| formula | case | theory | remark | H-H bond length within the adsorbate [Å] |
|---|---|---|---|---|
| H2 on (111)-oriented rhodium with a preadsorbed MeCp density of 2.5 × 10¹⁴ cm⁻² | 1.57 nm² cell | rev-vdW-DF2 | an adsorbed state may be short-lived; only a state on top of the layer, and a chemisorbed one may have been missed; it may split as it lands | 0.75 |